Calculated properties

LiMgF3 (lithium magnesium fluoride) (space group No. 148) by PBE0 -> volume per atom 10.2 Å^3/atom
CsErO(OH)2 (space group Cmc21) by r²SCAN -> volume per atom 14.6 Å^3/atom